Calculated properties

crystal & space group & system & theory & remark & ordinary weak-field Hall coefficient at 295 K (negative if electron-like) (field along a) [×10⁻¹⁰ m³/C] & ordinary weak-field Hall coefficient at 295 K (negative if electron-like) (field along c) [×10⁻¹⁰ m³/C] & ordinary weak-field Hall coefficient at 295 K (negative if electron-like) (averaged over directions) [×10⁻¹⁰ m³/C] \\
\hline
Na3Hg2 & P42/mnm & r2SCAN structure & r2SCAN with spin–orbit coupling + Boltzmann transport with a constant relaxation time & the same calculation in r2SCAN missed its lab check on Hall coefficients for a constant mean free path; so anisotropic that a polycrystal's value can lie far from the mean & 3.39 & -14.4 & -2.53 \\